Calculated properties

cyclo[C(CH2CH3)(SiH)CHCHCHCH] adsorbed on Ni/Si-terminated NiSi(010) (axes b < a < c) by rev-vdW-DF2 -> Si–H bond length in the adsorbate 1.50 angstrom
SiHOC(CH3)(CHC(CH3)(O)) adsorbed on Si-terminated MnP-type RhSi(011) (axes b < a < c) by rev-vdW-DF2 -> Si–H bond length in the adsorbate 1.50 angstrom
SiHN(C(CH3)(NCH3))(CH3) adsorbed on Si-terminated CoSi2(111) by rev-vdW-DF2 -> Si–H bond length in the adsorbate 1.50 angstrom
SiH4 adsorbed on Si-terminated C54-TiSi2(111) by rev-vdW-DF2 (remark: a pose with a barely broken bond is lower; some starts fell apart, so it may be short-lived) -> Si–H bond length in the adsorbate 1.49 angstrom
SiH4 adsorbed on Rh(111) precovered with 9.9 Si per nm², 1.01 nm² cell by rev-vdW-DF2 -> Si–H bond length in the adsorbate 1.49 angstrom
adsorbed SiHOC(CH3)(CHC(CH3)(O)) on Ir(111) by rev-vdW-DF2 -> Si–H bond length in the adsorbate 1.49 angstrom
Si2H6* on Si-terminated NiSi2(111) by rev-vdW-DF2 -> Si–H bond length in the adsorbate 1.50 angstrom, length of the Si–Si bond in the adsorbed state 2.35 angstrom
SiHCH2CHCH2 adsorption on Ni-terminated δ-Ni2Si(100), axes ordered b < a < c by rev-vdW-DF2 -> Si–H bond length in the adsorbate 1.66 angstrom
Si3H8 on tetragonal WSi2(112) with Si termination by rev-vdW-DF2 -> Si–H bond length in the adsorbate 1.50 angstrom, length of the Si–Si bond in the adsorbed state 2.35 angstrom
SiH2OCH3 adsorbed on Si-terminated ZrSi2(021) (axes c < a < b) by rev-vdW-DF2 -> Si–H bond length in the adsorbate 1.50 angstrom